First-principles data

crystal  space group  method  energy relative to the P6222 structure [meV/atom]
SiO2  I41/amd, No. 141  MACE-MPA-0+D3(BJ) (machine-learned potential)  171.2
TiO2  Fd-3m, No. 227  PBEsol  -9.39
SnO2  P3121  MACE-MPA-0+D3(BJ) (machine-learned potential)  -89.75
GeO2  I41/amd, No. 141  MACE-MPA-0+D3(BJ) (machine-learned potential)  -65.40